Calculated properties

Formula	Symmetry	Theory	Result
orthorhombic Y₄Ni₃Cu intermetallic	Pmm2	DFT-r2SCAN	Im ε_inter at ħω = 3 eV 11; Im ε_inter at ħω = 5 eV 5.0
BaSn6Bi2	C2/m	r2SCAN+rVV10	Im ε_inter at ħω = 0.5 eV 56; Im ε_inter at ħω = 0.75 eV 46; Im ε_inter at ħω = 1 eV 48; Im ε_inter at ħω = 1.25 eV 48; Im ε_inter at ħω = 1.5 eV 40; Im ε_inter at ħω = 2 eV 32
Heusler Co₂TaGa	-	DFT-r2SCAN	Im ε_inter at ħω = 0.5 eV 9.6; Im ε_inter at ħω = 0.75 eV 10; Im ε_inter at ħω = 1 eV 11; Im ε_inter at ħω = 1.25 eV 11; Im ε_inter at ħω = 1.5 eV 9.8; Im ε_inter at ħω = 2 eV 11
bcc Sb	-	r2SCAN+rVV10	Im ε_inter at ħω = 0.5 eV 13; Im ε_inter at ħω = 0.75 eV 16; Im ε_inter at ħω = 1 eV 19; Im ε_inter at ħω = 1.25 eV 25; Im ε_inter at ħω = 1.5 eV 38; Im ε_inter at ħω = 2 eV 26
monoclinic scandium tin oxide Sc₄SnO	C2/c	DFT-r2SCAN	Im ε_inter at ħω = 3 eV 11; Im ε_inter at ħω = 5 eV 7.9
tetragonal Sr₂AgSn intermetallic	P4/mmm	DFT-r2SCAN	Im ε_inter at ħω = 0.5 eV 41; Im ε_inter at ħω = 0.75 eV 23; Im ε_inter at ħω = 1 eV 17; Im ε_inter at ħω = 1.25 eV 14; Im ε_inter at ħω = 1.5 eV 11; Im ε_inter at ħω = 2 eV 13
tetragonal lanthanum rhodium bismuth arsenide La₂Rh₄BiAs₃	P4̄m2	DFT-r2SCAN	Im ε_inter at ħω = 3 eV 13; Im ε_inter at ħω = 5 eV 9.1
orthorhombic ordered Ta₀.₂Nb₀.₈C	Immm	DFT-r2SCAN	Im ε_inter at ħω = 0.5 eV 23; Im ε_inter at ħω = 0.75 eV 27; Im ε_inter at ħω = 1 eV 11; Im ε_inter at ħω = 1.25 eV 8.1; Im ε_inter at ħω = 1.5 eV 8.6; Im ε_inter at ħω = 2 eV 8.9
cubic Dy₄FeGa₁₂ intermetallic	Im3̄m	DFT-r2SCAN	Im ε_inter at ħω = 0.5 eV 105; Im ε_inter at ħω = 0.75 eV 56; Im ε_inter at ħω = 1 eV 51; Im ε_inter at ħω = 1.25 eV 42; Im ε_inter at ħω = 1.5 eV 36; Im ε_inter at ħω = 2 eV 27
rhombohedral YMg₂Pd₄Zn intermetallic	R3̄m	DFT-r2SCAN	Im ε_inter at ħω = 3 eV 8.2; Im ε_inter at ħω = 5 eV 5.4
Ca3ScIn4	P4/mmm	DFT-r2SCAN	Im ε_inter at ħω = 0.5 eV 51; Im ε_inter at ħω = 0.75 eV 45; Im ε_inter at ħω = 1 eV 22; Im ε_inter at ħω = 1.25 eV 19; Im ε_inter at ħω = 1.5 eV 19; Im ε_inter at ħω = 2 eV 17
hexagonal scandium zirconium manganese arsenide Sc₃Zr₃MnAs₂	P6̄2m	DFT-r2SCAN	Im ε_inter at ħω = 3 eV 12; Im ε_inter at ħω = 5 eV 10
tetragonal nickel tin telluride Ni₅SnTe₂	I4/mmm	r2SCAN+rVV10	Im ε_inter at ħω = 3 eV 5.6; Im ε_inter at ħω = 5 eV 6.6
Ta2NbMo	P4/mmm	DFT-r2SCAN	Im ε_inter at ħω = 0.5 eV 31; Im ε_inter at ħω = 0.75 eV 22; Im ε_inter at ħω = 1 eV 22; Im ε_inter at ħω = 1.25 eV 16; Im ε_inter at ħω = 1.5 eV 17; Im ε_inter at ħω = 2 eV 17
orthorhombic CaAu₂Zn₁₀ intermetallic	Fmmm	DFT-r2SCAN	Im ε_inter at ħω = 0.5 eV 145; Im ε_inter at ħω = 0.75 eV 92; Im ε_inter at ħω = 1 eV 54; Im ε_inter at ħω = 1.25 eV 35; Im ε_inter at ħω = 1.5 eV 26; Im ε_inter at ħω = 2 eV 17
cubic hafnium tantalum carbide HfTa₃C₄	Pm3̄m	DFT-r2SCAN	Im ε_inter at ħω = 3 eV 5.8; Im ε_inter at ħω = 5 eV 14
hexagonal Mg₃Au intermetallic	P6₃cm	DFT-r2SCAN	Im ε_inter at ħω = 0.5 eV 53; Im ε_inter at ħω = 0.75 eV 35; Im ε_inter at ħω = 1 eV 31; Im ε_inter at ħω = 1.25 eV 33; Im ε_inter at ħω = 1.5 eV 37; Im ε_inter at ħω = 2 eV 22
orthorhombic copper cobalt oxide Cu₃CoO₆	Cmmm	r2SCAN+U	Im ε_inter at ħω = 0.5 eV 8.0; Im ε_inter at ħω = 0.75 eV 8.7; Im ε_inter at ħω = 1 eV 11; Im ε_inter at ħω = 1.25 eV 15; Im ε_inter at ħω = 1.5 eV 16; Im ε_inter at ħω = 2 eV 15
tetragonal copper gold germanide Cu₄Au₅Ge	P4/mmm	DFT-r2SCAN	Im ε_inter at ħω = 0.5 eV 105; Im ε_inter at ħω = 0.75 eV 50; Im ε_inter at ħω = 1 eV 27; Im ε_inter at ħω = 1.25 eV 19; Im ε_inter at ħω = 1.5 eV 15; Im ε_inter at ħω = 2 eV 11
tetragonal CaSc₂In₃ intermetallic	P4/mmm	DFT-r2SCAN	Im ε_inter at ħω = 3 eV 12; Im ε_inter at ħω = 5 eV 8.5
cubic AuGaAl intermetallic	F4̄3m	DFT-r2SCAN	Im ε_inter at ħω = 0.5 eV 42; Im ε_inter at ħω = 0.75 eV 14; Im ε_inter at ħω = 1 eV 6.0; Im ε_inter at ħω = 1.25 eV 4.8; Im ε_inter at ħω = 1.5 eV 4.9; Im ε_inter at ħω = 2 eV 5.5
tetragonal WMnIr₆ intermetallic	P4/mmm	DFT-r2SCAN	Im ε_inter at ħω = 3 eV 31; Im ε_inter at ħω = 5 eV 9.7
CuZn3Ga	Cmcm	DFT-r2SCAN	Im ε_inter at ħω = 0.5 eV 64; Im ε_inter at ħω = 0.75 eV 41; Im ε_inter at ħω = 1 eV 33; Im ε_inter at ħω = 1.25 eV 43; Im ε_inter at ħω = 1.5 eV 47; Im ε_inter at ħω = 2 eV 37
CaCu8Zn4	I4/mmm	DFT-r2SCAN	Im ε_inter at ħω = 0.5 eV 107; Im ε_inter at ħω = 0.75 eV 63; Im ε_inter at ħω = 1 eV 43; Im ε_inter at ħω = 1.25 eV 29; Im ε_inter at ħω = 1.5 eV 22; Im ε_inter at ħω = 2 eV 11